Simulation summary

When YScPd (Pnma) is calculated with r²SCAN, the ΔHf is -0.66 eV/atom.